Calculated properties

[PBE+D3(BJ)] monoclinic SnGeS4 (P2/m), free-standing 2D crystal, N = 2 layers: average nearest-neighbor distance = 2.461 Å, geometric thickness (center to center of the outermost atoms) = 8.720 Å, mean spacing of neighbouring layers = 5.801 Å
[DFT-PBE] rutile MgF2, (100) slab, thickness t = 7.0 Å: electron affinity (EA) = 3.13 eV
[DFT-PBEsol] MoCrSi2 (P21), (001) surface, 4.7 Å film (remark: doubtful: the average over energy may be far from the value at the Fermi level itself, and can even change the other way): N(E) within ~0.2 eV of E_F = 0.853 states/eV per atom
[DFT (r2SCAN)] monoclinic WTiO4 (P2_1/c), (001) slab, thickness t = 9.9 Å: E_vac − E_VBM = 5.07 eV
[DFT (LDA)] tetragonal SnPb2GeSe4 (P4/mmm): K_0 = 60 GPa
[DFT-PBE] InBi (P4/nmm), (100) surface, 14.7 Å film (remark: doubtful): N(E) within ~0.2 eV of E_F = 0.471 states/eV per atom
[DFT-PBE] monoclinic RhPtCo3Al10 (Pm), neutral platinum on the cobalt site (next to 8 Al, 1 Co and 1 Rh), 30 atoms per supercell, pure elements as reference (remark: doubtful: it includes the strain energy of another functional's geometry): ΔE_f = -0.44 eV
[PBE+D3(BJ)] monoclinic Bi2Sb2SeSTe4 (Cm), free-standing 2D crystal, 1-layer (remark: doubtful): electron affinity (EA) = 4.77 eV
[DFT-PBEsol] orthorhombic Ge (Cmcm), (001) slab, slab thickness 19.8 Å, H-passivated: centre-to-centre vertical distance between the film's highest and lowest atoms other than hydrogen = 17.31 Å, d_min (non-H atoms only) = 2.442 Å
[PBE+D3(BJ)] Al2NP (R3m), Ge substituting for P, 1 in 7: energy of substitution = 2.08 eV
[MACE-MPA-0 (machine-learned potential)] rhombohedral In4PAs3 (R3m), neutral indium vacancy (site 3 of 4), 32 atoms per supercell, pure elements as reference: ΔE_f = 2.65 eV
[DFT (LDA)] InAl5As6 (P3m1), neutral Al vacancy (site 3 of 5), 48-atom cell (remark: doubtful: the moment doesn't fit the electron count, so bands are partly filled on this k-mesh): total magnetization of the cell = 0.758 Bohr magnetons, largest on-site spin moment = 0.264 Bohr magnetons
[DFT-PBE] rhombohedral Ti2NP (R-3m), selenium dopant on a phosphorus site, dopant: Se, 14.3% (remark: doubtful: the average over energy may be far from the value at the Fermi level itself, and can even change the other way): N(E) within ~0.4 eV of E_F = 0.452 states/eV per atom
[DFT-PBEsol] hexagonal In2GaAlO6 (P-6m2), neutral oxygen vacancy (next to 3 Ga), simulation box of 30 atoms: average outward displacement of the defect's nearest neighbors = -0.102 Å, maximum host-atom displacement = 0.103 Å
[DFT-PBE] cubic NaPtInPb (F-43m), (110) slab, thickness t = 4.9 Å: N(E) within ~0.2 eV of E_F = 0.403 states/eV per atom
[PW91] trigonal InScNBi (P3m1), (11-20) slab, thickness t = 5.3 Å (remark: doubtful: it includes the strain energy of another functional's geometry): surface energy γ = -0.14 J/m2
[hybrid DFT (HSE06)] tetragonal Ag2ZnO4 (I4_1/amd): calculated maximum bandgap in the neighbourhood of the Fermi energy = 1.872 eV, calculated highest occupied to lowest unoccupied eigenvalue gap = 1.872 eV
[DFT-PBEsol] orthorhombic VMnB (Fmmm): N(E) within ~0.4 eV of E_F = 0.894 states/eV per atom, spin polarization ratio near the Fermi energy = 2.43 %, largest on-site spin moment = 0.379 Bohr magnetons
[DFT-PBE] tetragonal Si3C2Ge (I-4m2), (100) slab, thickness t = 6.5 Å: E_vac − E_F = 4.63 eV
[r2SCAN+SOC] orthorhombic Ta5B6 (Cmmm): N(E) within ~0.4 eV of E_F = 0.239 states/eV per atom
[rVV10] ScS, (110) thin film, thickness ≈ 9 Å, Pb substituted for the outermost Sc: N(E) within ~0.2 eV of E_F = 0.444 states/eV per atom
[DFT-PBE] δ3-MoN: N(E) within ~0.4 eV of E_F = 0.398 states/eV per atom
[MACE-MPA-0+D3(BJ) (machine-learned potential)] trigonal Hf3S4Se2 (P-3m1), neutral copper in an interstitial position, 36 atoms per supercell, pure elements as reference: ΔE_f = -0.03 eV
[DFT-PBEsol] tetragonal CaPd2As2 (I4/mmm), (100) slab, thickness t = 4.3 Å (remark: doubtful): N(E) within ~0.2 eV of E_F = 0.431 states/eV per atom
[DFT-PBE] orthorhombic TiSi (Cmmm), manganese dopant on a titanium site, sublattice concentration 1/16: N(E) within ~0.4 eV of E_F = 0.649 states/eV per atom, spin polarization ratio near the Fermi energy = 2.72 %, total magnetization of the cell = 2.581 Bohr magnetons, largest on-site spin moment = 2.424 Bohr magnetons
[DFT-PBEsol] orthorhombic MoRu7 (Cmm2), lead dopant on a molybdenum site, sublattice concentration 1/4: lattice parameter a = 5.444 Å, b-axis lattice constant = 8.608 Å, lattice constant c = 4.694 Å, mean distance between the dopant and its 12 nearest neighbours = 2.771 Å, per-atom volume change ΔV/V_0 = 1.456 %
[DFT (r2SCAN)] monoclinic InGa4P5 (Cm), (010) slab, thickness t = 5.8 Å: average nearest-neighbor distance = 2.352 Å, height difference between the highest and lowest nuclei in the film = 4.510 Å, minimum interatomic distance = 2.310 Å
[SCAN] monoclinic In2GaAl2P5 (Cm), neutral aluminum self-interstitial, simulation box of 30 atoms (remark: doubtful): total magnetization of the cell = 0.106 Bohr magnetons, largest on-site spin moment = 0.008 Bohr magnetons
[DFT-PBE] In4Se3S, free-standing 2D crystal: E_form = -0.52 eV/atom
[DFT (r2SCAN)] tetragonal K2BrCl (P4/mmm), neutral lithium in an interstitial position, 32 atoms per supercell, pure elements as reference (remark: doubtful): ΔE_f = 1.83 eV
[DFT (r2SCAN)] YGa2 (P6/mmm), (11-20) surface, 6.3 Å film: N(E) within ~0.2 eV of E_F = 0.715 states/eV per atom
[optB88-vdW] orthorhombic Ge2SeTe (Pmc2_1), free-standing 2D crystal, N = 2 layers (remark: doubtful: the cells may differ in a second way, such as a distortion that only some of them made, so their differences needn't come from the stated change): electron affinity (EA) = 3.69 eV